Calculated properties

| Crystal | Case | Functional | Remark | Result |
|---|---|---|---|---|
| the gas-phase dissociation SnCl4(PH3) → SnCl4 + PH3 | - | r²SCAN-D4//ωB97X-D3(BJ) | not checked against measurements | bond dissociation energy at 0 K 0.13 eV |
| bare Ru(0001) slab | reaction Hf(MeCp)2Me(OMe) → C14H19HfO* + H* (by C-H scission; Hf(MeCp)2Me(OMe) = methoxo(methyl)bis(methylcyclopentadienyl)hafnium) at a full inhibitor layer of pyridine (bound by pyridine → pyridine*; 2.5 per nm²), 1.57 nm² cell, gas at 10 Pa | transition-state theory on r²SCAN+rVV10 | not checked against measurements; assumes that the H is carried off; the inhibitors move aside, over an unknown barrier; with estimated vibrations | log10 of the net rate per site in s⁻¹, ignoring competing reactions (150 °C) -7.0; log10 of the net rate per site in s⁻¹, ignoring competing reactions (250 °C) -6.5; log10 of the net rate per site in s⁻¹, ignoring competing reactions (350 °C) -6.1 |
| a-InGaZnO$_{4}$ (cooling rate 270 K/ps) | O atom (bonded to 2 In, 1 Ga and 1 Zn at 1.86 to 2.43 Å), defect-free, quenched sample 7 | LAK on r²SCAN geometries | such values missed their lab check; a learned potential made the glass | quadrupole coupling C_Q of ¹⁷O -3.36 MHz |
| gaseous Hdmae | name: 2-dimethylaminoethanol | binary-encounter-Bethe (BEB) theory on Hartree-Fock orbitals with an ωB97M-V threshold | not checked against measurements | electron energy at the peak of the ionization cross section 82 eV |